With r2SCAN+rVV10 with HSE06 band edges, we obtain for the CuZn(110)/rhombohedral oxyfluoride-structured YOF(0001) interface an electron injection barrier of 3.32 eV.
With dielectric-dependent PBE0, we obtain for amorphous Sc0.8Tm0.2O1.09N0.27 on GaN (remark: a learned potential made the glass; 4f levels left out) a theoretical E<sub>g</sub>,ins of 4.238 eV.
Calculations on InGaP<sub>2</sub>(001) covered by Mg<sub>2</sub>La with r2SCAN with HSE06 band edges (remark: this method failed its lab check) yield an electron injection barrier of 0.45 eV and a hole injection barrier of 1.28 eV.
With r2SCAN+rVV10 with HSE06 band edges, we obtain for P63/mmc Ru(0001) on P42/nmc ZrO2(101) (remark: this method failed a lab check: a barrier's change between two metals on one substrate) an electron injection barrier of 1.90 eV and a hole injection barrier of 3.79 eV.
Calculations on the amorphous Zr<sub>0.9</sub>Al<sub>0.1</sub>O<sub>1.95</sub>/GaN heterojunction with r2SCAN with hybrid band edges (remark: a learned potential made the glass; this method failed a lab check: barrier for electrons) yield an electron tunneling barrier of 1.457 eV.
With r2SCAN with HSE06 band edges, we obtain for HfGe on diamond(110) (remark: this method failed its lab check) an electron injection barrier of 4.36 eV and a hole injection barrier of 0.94 eV.
With r2SCAN with hybrid band edges, we obtain for the amorphous Ti<sub>0.7</sub>Nb<sub>0.3</sub>O<sub>1.56</sub>N<sub>0.39</sub>/GaN heterojunction (remark: a learned potential made the glass; this method failed a lab check: barrier for electrons) an electron tunneling barrier of 0.273 eV.
Calculations on the Pt<sub>2</sub>Ge<sub>3</sub>(100) [Pnma]/NiF<sub>2</sub>(110) [P4<sub>2</sub>/mnm] contact with r2SCAN+rVV10 with HSE06 band edges (remark: this method failed a lab check: a barrier's change between two metals on one substrate) yield an electron injection barrier of 2.69 eV and a hole injection barrier of 3.30 eV.
With r2SCAN with HSE06 band edges, we obtain for the interface between crystalline HfZr and amorphous HfO<sub>2</sub>, interfacial oxygen 2 nm⁻² (remark: a learned potential made the glass; doubtful) a hole injection barrier of 4.355 eV.
Calculations on BiVO<sub>4</sub>(010) [Pbcn] on a CaCN<sub>2</sub>(01-12) [R-3m] substrate with r2SCAN+rVV10 yield an interface separation energy of 0.76 J/m^2, a minimum interfacial distance of 2.34 Å and an interface dipole of 0.78 eV.
Calculations on the amorphous Y<sub>0.6</sub>Al<sub>0.4</sub>O<sub>1.09</sub>N<sub>0.27</sub>/GaN heterojunction with r2SCAN with hybrid band edges (remark: a learned potential made the glass) yield a hole tunneling barrier of 0.235 eV.
Calculations on the YAg(110) [Pm-3m]/MgSb<sub>2</sub>O<sub>6</sub>(001) [P4<sub>2</sub>/mnm] contact with r2SCAN+rVV10 with HSE06 band edges (remark: this method failed a lab check: a barrier's change between two metals on one substrate) yield an electron injection barrier of 0.18 eV and a hole injection barrier of 3.09 eV.
Calculations on ScRh<sub>3</sub>(100) [Pm-3m] on a SrS<sub>2</sub>(001) [I4/mcm] substrate with r2SCAN+rVV10 (remark: this method failed a lab check: work of separation) yield an interface separation energy of 3.31 J/m^2.
With r2SCAN+rVV10, we obtain for CdTe(110) [F-43m] on an Al<sub>2</sub>O<sub>3</sub>(01-12) [R-3c] substrate an interface separation energy of 0.54 J/m^2, a minimum interfacial distance of 2.38 Å and an interface dipole of 0.32 eV.
With r2SCAN+rVV10, we obtain for the Pb(111)–phosphorene monolayer interface an unrelaxed work of separation W<sub>sep</sub> of 0.488 J/m^2, a height of the monolayer above the substrate surface of 3.249 Å, a WF of the contact of 3.878 eV and a ΔE<sub>vac</sub> on adding the sheet of 0.515 eV.
With r2SCAN+rVV10 with HSE06 band edges, we obtain for the W(110)/matlockite-structured LaOBr(001) interface an electron injection barrier of 1.32 eV.